Simulation summary

KTlCl2 (R-3m)
functional: DFT (PBEsol)
formation energy from the elements: -1.5 eV per atom

tetragonal Ti<sub>4</sub>Mn<sub>3</sub>Fe intermetallic (#139), I4/mmm site ordering, fraction of unlike pairs = 50%
functional: MACE-MPA-0 (machine-learned potential)
Voigt–Reuss–Hill shear modulus: 81.21 GPa
Hill Young's modulus E<sub>H</sub>: 211.7 GPa
highest Gamma-point phonon wavenumber of the calculated cell: 289.3 cm⁻¹
energy relative to the ordered P4/mmm structure: -7.949 meV/atom
ν (Hill average): 0.303
aggregate compressional wave velocity V<sub>P</sub>: 6.639 km/s

PtSe2 (Pnnm)
functional: WC
mean density of states in a window of roughly ±0.2 eV centred on E<sub>F</sub>: 0.528 states/eV per atom

HfAlNbN3 (P-3m1, no. 164), ordered P-3m1 structure with 33% unlike-atom pairs
functional: WC
remark: doubtful: it includes the strain energy of another functional's geometry
energy relative to the ordered P3m1 structure: 16.94 meV/atom